Relaxed structures from a DFT study of CoCl adsorbed on Al/Co-terminated CoAl(110) precovered with 3.3 CH3CH(CH2)CH3 per nm²

They can include metastable forms and reference structures, such as a clean host or a free molecule. Learned potentials proposed many of the starting structures, and made any amorphous part.

A slab (Al32C12ClCo33H27, net moment 3.9 μB), relaxed in rev-vdW-DF2 with the first 32 atoms held:
105
Lattice="9.8332 0 0 -3.2777 9.2708 0 0 0 25" pbc="T T F"
Al 0 0 6
Co 2.458 0 6
Al 4.917 0 6
Co 7.375 0 6
Co -0.819 2.318 6
Al 1.639 2.318 6
Co 4.097 2.318 6
Al 6.555 2.318 6
Al -1.639 4.635 6
Co 0.819 4.635 6
Al 3.278 4.635 6
Co 5.736 4.635 6
Co -2.458 6.953 6
Al 0 6.953 6
Co 2.458 6.953 6
Al 4.917 6.953 6
Co 0.819 1.159 8.007
Al 3.278 1.159 8.007
Co 5.736 1.159 8.007
Al 8.194 1.159 8.007
Al 0 3.477 8.007
Co 2.458 3.477 8.007
Al 4.917 3.477 8.007
Co 7.375 3.477 8.007
Co -0.819 5.794 8.007
Al 1.639 5.794 8.007
Co 4.097 5.794 8.007
Al 6.555 5.794 8.007
Al -1.639 8.112 8.007
Co 0.819 8.112 8.007
Al 3.278 8.112 8.007
Co 5.736 8.112 8.007
Co 7.381 0 10.007
Co -0.818 2.327 10.019
Al 1.638 2.319 10.007
Co 4.103 2.324 10.007
Al 6.562 2.319 9.993
Co 0.814 4.632 10.008
Co 5.747 4.627 9.998
Al -1.622 4.65 10.02
Al -0.002 6.949 10.004
Co 2.467 6.942 9.995
Co -2.461 6.963 10.017
Al 4.922 6.951 10.002
Al 1.627 9.249 10.008
Co -0.84 9.265 10.001
Al 9.824 0.009 10.056
Al 3.295 4.625 10.058
Al 3.36 1.082 12.008
Co 0.898 1.211 12.015
Co 5.761 1.203 11.962
Co 2.426 3.359 12.03
Co 7.359 3.431 11.974
Al 1.75 5.716 12.009
Al 6.62 5.726 12.041
Co -0.751 5.852 12.019
Co 4.202 5.939 12.037
Co 0.792 7.998 12.004
Co 5.661 8.056 12.022
Al 3.199 8.172 12.04
Al 8.233 1.127 12.131
Al -0.033 3.517 12.116
Al 4.865 3.533 12.139
Al -1.674 8.149 12.088
C 1.218 2.581 13.676
C 5.222 6.675 13.696
C -0.374 7.273 13.664
H 5.657 7.783 13.691
H 1.207 1.434 13.783
Co 6.492 2.332 13.759
H -0.428 6.134 13.809
H 2.291 2.809 13.934
H 0.726 7.468 13.853
H 6.115 6.134 14.105
H -0.579 3.63 14.477
H 3.204 6.731 14.546
H -2.07 8.41 14.551
H 3.297 0.54 14.774
C 0.348 3.139 14.851
C 4.242 6.712 14.924
C -1.12 7.93 14.873
H 1.466 5.017 15
H 9.203 1.219 15.191
H 4.252 4.541 15.168
H 4.255 8.885 15.184
H -2.021 6.023 15.486
C -0.238 9.015 15.493
C 1.144 4.176 15.637
C -0.099 1.996 15.762
C 4.421 5.451 15.762
C 4.449 7.971 15.767
H 0.716 8.584 15.839
Cl 6.12 2.255 15.854
C -1.474 6.874 15.924
H 2.05 3.713 16.059
H 0.776 1.534 16.246
H 5.443 5.392 16.17
H 5.48 8.02 16.156
H 2.545 0.211 16.357
H -0.556 6.481 16.387
H -0.786 2.358 16.54
H 0.545 4.577 16.468
H 3.722 5.446 16.611
H 3.76 7.982 16.627
H -2.097 7.307 16.722

A slab (Al32C12ClCo33H27, net moment 3.8 μB), relaxed in rev-vdW-DF2 with the first 32 atoms held:
105
Lattice="9.8332 0 0 -3.2777 9.2708 0 0 0 25" pbc="T T F"
Al 0 0 6
Co 2.458 0 6
Al 4.917 0 6
Co 7.375 0 6
Co -0.819 2.318 6
Al 1.639 2.318 6
Co 4.097 2.318 6
Al 6.555 2.318 6
Al -1.639 4.635 6
Co 0.819 4.635 6
Al 3.278 4.635 6
Co 5.736 4.635 6
Co -2.458 6.953 6
Al 0 6.953 6
Co 2.458 6.953 6
Al 4.917 6.953 6
Co 0.819 1.159 8.007
Al 3.278 1.159 8.007
Co 5.736 1.159 8.007
Al 8.194 1.159 8.007
Al 0 3.477 8.007
Co 2.458 3.477 8.007
Al 4.917 3.477 8.007
Co 7.375 3.477 8.007
Co -0.819 5.794 8.007
Al 1.639 5.794 8.007
Co 4.097 5.794 8.007
Al 6.555 5.794 8.007
Al -1.639 8.112 8.007
Co 0.819 8.112 8.007
Al 3.278 8.112 8.007
Co 5.736 8.112 8.007
Al 0.024 0.011 10.021
Co -0.816 2.337 10.006
Al 1.644 2.312 10
Co 4.107 2.321 9.997
Al 6.564 2.317 10.006
Co 0.8 4.627 10.003
Al 3.268 4.607 10.009
Co 5.731 4.628 10.012
Al -0.001 6.946 10.007
Co 2.469 6.948 10.004
Al 4.927 6.949 9.994
Co -2.455 6.963 10.021
Co -0.817 9.258 10.01
Al 1.662 9.26 10.042
Co 4.106 9.264 10.003
Al 8.184 4.644 10.065
Al 3.399 1.081 11.991
Al 8.314 1.091 12.016
Co 0.937 1.201 12.007
Co 5.851 1.212 12.016
Co 2.453 3.357 11.998
Co 7.364 3.37 12.021
Al 1.736 5.704 12.02
Co -0.728 5.84 12.016
Co 4.147 5.792 11.954
Co 0.838 7.99 11.998
Co 5.739 8.047 11.981
Al -0.027 3.502 12.104
Al 4.887 3.477 12.106
Al 6.611 5.75 12.115
Al -1.654 8.137 12.146
Al 3.253 8.135 12.12
C 1.235 2.603 13.652
C 6.152 2.59 13.671
Co 4.799 6.962 13.748
C -0.36 7.373 13.696
H 0.78 7.603 13.698
H 1.277 1.471 13.805
H 7.224 2.958 13.821
H 6.267 1.485 13.89
H 2.308 2.897 13.863
H -0.355 6.271 13.951
H -0.526 3.722 14.436
H 4.52 3.892 14.459
H -0.941 9.193 14.731
C 0.367 3.178 14.821
C 5.301 3.195 14.838
H 6.866 7.747 14.797
H 3.945 1.486 14.928
H 1.579 4.998 15.011
C -0.824 8.122 14.988
H 9.08 1.315 15.109
H 6.744 4.779 15.195
C -2.152 7.613 15.528
C 4.593 2.077 15.596
C 1.175 4.184 15.637
C -0.154 2.034 15.694
Cl 4.025 7.116 15.739
H 1.244 8.336 15.701
C 6.197 4.013 15.766
H -2.085 6.541 15.774
H 5.331 1.385 16.036
H 0.689 1.48 16.14
H 2.034 3.691 16.121
C 0.258 8.015 16.069
H 6.933 3.358 16.261
H 3.974 2.482 16.411
H 0.554 4.635 16.427
H 0.357 6.974 16.412
H -2.442 8.149 16.444
H -0.781 2.417 16.513
H 5.604 4.531 16.534
H -0.004 8.636 16.941

A slab (Al32C12ClCo33H27, net moment 2.6 μB), relaxed in rev-vdW-DF2 with the first 32 atoms held:
105
Lattice="9.8332 0 0 -3.2777 9.2708 0 0 0 25" pbc="T T F"
Al 0 0 6
Co 2.458 0 6
Al 4.917 0 6
Co 7.375 0 6
Co -0.819 2.318 6
Al 1.639 2.318 6
Co 4.097 2.318 6
Al 6.555 2.318 6
Al -1.639 4.635 6
Co 0.819 4.635 6
Al 3.278 4.635 6
Co 5.736 4.635 6
Co -2.458 6.953 6
Al 0 6.953 6
Co 2.458 6.953 6
Al 4.917 6.953 6
Co 0.819 1.159 8.007
Al 3.278 1.159 8.007
Co 5.736 1.159 8.007
Al 8.194 1.159 8.007
Al 0 3.477 8.007
Co 2.458 3.477 8.007
Al 4.917 3.477 8.007
Co 7.375 3.477 8.007
Co -0.819 5.794 8.007
Al 1.639 5.794 8.007
Co 4.097 5.794 8.007
Al 6.555 5.794 8.007
Al -1.639 8.112 8.007
Co 0.819 8.112 8.007
Al 3.278 8.112 8.007
Co 5.736 8.112 8.007
Co 7.357 -0.001 9.993
Co -0.818 2.324 10.006
Al 1.64 2.323 9.996
Co 4.112 2.321 9.994
Al 6.557 2.313 10.002
Co 0.812 4.646 10.03
Al 3.283 4.641 10.025
Co 5.724 4.628 9.995
Al 8.198 4.609 10.018
Co -2.453 6.949 9.975
Al 0.012 6.968 10.033
Co 2.454 6.965 10.02
Al 4.922 6.956 10.002
Co -0.811 9.257 10.011
Al 6.55 9.258 10.019
Al 4.899 0.003 10.074
Co 0.857 1.179 11.925
Co 2.471 3.429 11.921
Al 8.296 1.071 12.021
Al 3.303 1.169 12.049
Co 5.823 1.225 12.021
Co 7.365 3.373 11.994
Al 6.635 5.724 11.984
Co -0.823 5.827 11.965
Co 4.193 5.865 12.018
Co 5.649 7.98 12.049
Al 3.22 8.175 12.042
Al 4.894 3.51 12.105
Al 1.769 5.76 12.053
Al -1.748 8.124 12.056
Al -0.002 3.478 12.23
Co 0.725 8.032 12.205
C 6.219 2.65 13.657
H 4.345 6.018 13.707
C 4.851 7.091 13.749
H 6.22 1.525 13.842
H 7.318 2.899 13.814
Co 0.275 6.004 13.865
H 0.492 8.78 13.915
H 5.789 6.82 14.27
H 3.112 8.309 14.356
H 4.584 3.908 14.492
C 0.201 7.835 14.484
H -1.975 7.923 14.574
Cl 0.338 3.972 14.74
H 8.487 0.395 14.75
C 5.452 3.31 14.847
C 4.007 7.832 14.823
H 6.816 5.014 14.933
H 2.085 0.983 14.987
H 4.296 1.511 15.191
H 1.05 7.719 15.193
C -1.117 8.078 15.26
H 2.886 6.046 15.428
C 4.825 8.938 15.485
C 6.389 4.249 15.602
C 2.047 0.236 15.797
C 4.891 2.232 15.766
C 3.492 6.849 15.881
H 7.236 3.684 16.024
H 5.7 8.5 15.993
H -1.226 6.034 16.073
H 7.508 0.204 16.24
H 1.09 0.376 16.324
H 5.709 1.683 16.262
H 5.866 4.758 16.425
H 4.34 6.379 16.405
C -1.252 7.078 16.415
H 2.856 0.448 16.512
H 4.241 2.666 16.543
H 2.875 7.362 16.637
H -2.197 7.235 16.96
H -0.426 7.214 17.133

A slab (Al32C12Co32H27), relaxed in rev-vdW-DF2 with the first 32 atoms held:
103
Lattice="9.8332 0 0 -3.2777 9.2708 0 0 0 25" pbc="T T F"
Al 0 0 6
Co 2.458 0 6
Al 4.917 0 6
Co 7.375 0 6
Co -0.819 2.318 6
Al 1.639 2.318 6
Co 4.097 2.318 6
Al 6.555 2.318 6
Al -1.639 4.635 6
Co 0.819 4.635 6
Al 3.278 4.635 6
Co 5.736 4.635 6
Co -2.458 6.953 6
Al 0 6.953 6
Co 2.458 6.953 6
Al 4.917 6.953 6
Co 0.819 1.159 8.007
Al 3.278 1.159 8.007
Co 5.736 1.159 8.007
Al 8.194 1.159 8.007
Al 0 3.477 8.007
Co 2.458 3.477 8.007
Al 4.917 3.477 8.007
Co 7.375 3.477 8.007
Co -0.819 5.794 8.007
Al 1.639 5.794 8.007
Co 4.097 5.794 8.007
Al 6.555 5.794 8.007
Al -1.639 8.112 8.007
Co 0.819 8.112 8.007
Al 3.278 8.112 8.007
Co 5.736 8.112 8.007
Co -0.808 2.318 10.001
Al 1.64 2.318 10.011
Co 4.091 2.331 9.998
Al 6.559 2.318 9.986
Al -1.632 4.635 10.031
Co 0.812 4.63 10.008
Co 5.735 4.635 9.984
Al -0.001 6.95 10.008
Co 2.466 6.947 9.997
Co -2.461 6.958 10.017
Al 4.921 6.952 10.007
Co -0.836 9.267 10.002
Al 1.638 9.265 10.027
Co 4.111 9.265 9.997
Al 9.827 0.006 10.06
Al 3.294 4.627 10.065
Co 5.779 1.227 11.935
Co 7.343 3.41 11.922
Al 3.379 1.088 12.014
Co 0.903 1.211 12.019
Co 2.424 3.358 12.044
Al 1.747 5.717 12.008
Al 6.619 5.703 12.039
Co -0.753 5.854 12.025
Co 4.199 5.942 12.043
Co 0.786 8 12.016
Co 5.66 8.054 12.031
Al 3.195 8.19 12.048
Al 8.22 1.139 12.105
Al -0.052 3.507 12.099
Al 4.894 3.515 12.13
Al -1.674 8.148 12.079
C 1.19 2.579 13.686
C 5.235 6.649 13.707
C -0.364 7.265 13.685
H 5.624 7.765 13.72
H 1.192 1.439 13.816
H -0.43 6.126 13.817
H 2.254 2.835 13.949
H 0.728 7.45 13.899
H 6.15 6.13 14.094
H -0.544 3.785 14.397
H -2.106 8.355 14.535
H 3.22 6.552 14.558
H 3.229 0.544 14.752
C 0.279 3.161 14.817
H 8.838 1.395 14.931
C 4.257 6.597 14.933
C -1.143 7.915 14.873
H 4.408 4.428 15.123
H 1.554 4.897 15.169
H 4.124 8.757 15.226
H -1.995 5.997 15.503
C -0.314 9.042 15.492
C -0.401 2.039 15.6
C 1.105 4.062 15.732
C 4.516 5.329 15.747
C 4.376 7.852 15.803
C -1.47 6.863 15.937
H 0.634 8.641 15.89
H 0.347 1.406 16.105
H 1.927 3.488 16.191
H 5.537 5.335 16.164
H 5.402 7.969 16.19
H 2.42 0.254 16.318
H 8.751 2.449 16.363
H -0.54 6.495 16.4
H 0.485 4.48 16.539
H 3.81 5.253 16.588
H -2.103 7.286 16.733
H 3.691 7.797 16.663
